DFT results

[r2SCAN] AlCa3Si3 (Imm2, orthorhombic), partner: Ru(0001), face: (1 0 0): r²SCAN adhesion energy per unit area on ruthenium (0001) = 2.74 J m-2, adhesion-to-cohesion ratio for contact with ruthenium (0001) at the r²SCAN level = 0.486, r2SCAN interface energy with Ru(0001) = 1.08 J m-2
[r2SCAN] MgZrO3 (magnesium zirconate) (R3c, rhombohedral): r²SCAN adhesion energy per unit area on ruthenium (0001) = 1.14 J m-2